Within r²SCAN, Rh3Se8 on c-BN(001) is found to have an interfacial energy per unit area (γ_int) of 4.76 J/m².
Within r²SCAN, a film of Dy on 6H-SiC (000-1) is found to have an interfacial energy per unit area (γ_int) of 0.70 J/m².
a film of CuAl2 on ZnO (000-1) was studied in r²SCAN, where its interfacial energy per unit area (γ_int) equals -3.63 J/m².
Within r²SCAN, a film of Ti2Cu3 on InAlAs2 (110) is found to have an interfacial energy per unit area (γ_int) of 0.30 J/m².
Within r²SCAN, Tl on AlGaN2(10-10) is found to have an interfacial energy per unit area (γ_int) of 1.81 J/m².
Within r²SCAN, NiSi2 on Si(110), with segregated S is found to have an interfacial energy per unit area (γ_int) of 0.75 J/m².
a film of PdBi2 on GaN (0001) was studied in r²SCAN, where its interfacial energy per unit area (γ_int) equals 1.71 J/m².
Within r²SCAN, Ir on Ge(110) is found to have an interfacial energy per unit area (γ_int) of 0.48 J/m².
a film of Zr2Si on Si (001), with As segregation was studied in r²SCAN, where its interfacial energy per unit area (γ_int) equals 0.51 J/m².
Within r²SCAN, a film of NiSi on Si (001), with Hf segregation is found to have an interfacial energy per unit area (γ_int) of 1.13 J/m².
MoSi2 on Si(111), with segregated Ba was studied in r²SCAN, where its interfacial energy per unit area (γ_int) equals 1.55 J/m².
a film of IrSn2 on CdS (0001) was studied in r²SCAN, where its interfacial energy per unit area (γ_int) equals 0.77 J/m².
a film of HfMo2 on Ge (001) was studied in r²SCAN, where its interfacial energy per unit area (γ_int) equals 0.44 J/m².
a film of TiH2 on SiGe (110) was studied in r²SCAN, where its interfacial energy per unit area (γ_int) equals 1.01 J/m².
a film of RhSi on Si (111), with Pt segregation was studied in r²SCAN, where its interfacial energy per unit area (γ_int) equals 0.42 J/m².
a film of YRh2 on CdTe (001) was studied in r²SCAN, where its interfacial energy per unit area (γ_int) equals 0.26 J/m².
Within r²SCAN, a film of HfPt3 on Si (001) is found to have an interfacial energy per unit area (γ_int) of 0.66 J/m².
Within r²SCAN, a film of RhSn2 on 4H-SiC (0001) is found to have an interfacial energy per unit area (γ_int) of 1.35 J/m².
Within r²SCAN, ScIr2 on α-Ga2O3(0001) is found to have an interfacial energy per unit area (γ_int) of -0.49 J/m².
Within r²SCAN, a film of Sc3Si5 on Si (111), with In segregation is found to have an interfacial energy per unit area (γ_int) of 0.74 J/m².
a film of ErS on Si (111) was studied in r²SCAN, where its interfacial energy per unit area (γ_int) equals 0.56 J/m².
Within r²SCAN, a film of WN on In2AsP (001) is found to have an interfacial energy per unit area (γ_int) of -1.20 J/m².
Within r²SCAN, TaNi2Ga on AlGaAs2(110) is found to have an interfacial energy per unit area (γ_int) of 0.87 J/m².
a film of ScAg on AlGaN2 (000-1) was studied in r²SCAN, where its interfacial energy per unit area (γ_int) equals -0.35 J/m².